DFT results

Ag3Ge (Pm-3m, cubic)
functional: GGA-PBEsol
ΔE_f: 0.07 eV/atom

Nb2Ge (P-62m)
functional: PET-OMAD-S (machine-learned potential)
ΔE_f: -0.44 eV/atom

HfNbZnC (P-3m1, trigonal)
functional: SevenNet-l3i5 (machine-learned potential)
ΔE_f: -0.47 eV/atom

Y4AsSbBi2 (P2/m, monoclinic)
functional: r2SCAN+SOC
remark: doubtful: it includes the strain energy of another functional's geometry
ΔE_f: -1.35 eV/atom

K4Na2PAs (P-6m2)
functional: RPA@r2SCAN
ΔE_f: -0.45 eV/atom

LiHfCu4 (F-43m)
functional: DFT-LDA
remark: doubtful: it includes the strain energy of another functional's geometry
ΔE_f: -0.11 eV/atom

Na2InYIBr5 (P1)
functional: r²SCAN
ΔE_f: -1.77 eV/atom

Ag4CuAu3Bi4 (I-42m, tetragonal)
functional: HSE
ΔE_f: 0.02 eV/atom

TaNi2B2 (I4/mmm)
functional: DFT-LDA
remark: doubtful: it includes the strain energy of another functional's geometry
ΔE_f: -0.63 eV/atom

Mg3CdO4 (Pmmm)
functional: MACE-MPA-0 (machine-learned potential)
ΔE_f: -2.34 eV/atom

CdZrZn2 (P4/mmm, tetragonal)
functional: DFT-LDA
remark: doubtful: it includes the strain energy of another functional's geometry
ΔE_f: -0.14 eV/atom

Ti6NbV2Zn3 (Cmmm, orthorhombic)
functional: HSE
ΔE_f: -0.05 eV/atom

HfZrVN3 (P63mc, hexagonal)
functional: r²SCAN
ΔE_f: -1.52 eV/atom

TiRh2Zn (Fm-3m, cubic)
functional: WC
ΔE_f: -0.80 eV/atom

VZr2 (P6/mmm, hexagonal)
functional: RPA@PBEsol
remark: doubtful: it includes the strain energy of another functional's geometry
ΔE_f: 0.27 eV/atom

Zr6RhNi (Pm-3, cubic)
functional: GGA-PBEsol
ΔE_f: -0.21 eV/atom